Computed values

HISS predicts that interstitial C near SiO2 on the (0001) and (000-1) faces of 4H-SiC (2.2 Å into the amorphous SiO2 from interface 2, the C face, (000-1), of 4H-SiC against SiO2, bonded to 2 O + 1 Si at charge +2, bonded to 1 O + 2 Si at charge -2) (remark: one site in one model; shallow levels aren't counted; includes a wider rearrangement of the stack) has a trap charge state in equilibrium with EF at Ev of 4H-SiC of 2 e and a stable charge state at the CBM of 4H-SiC of -1 e.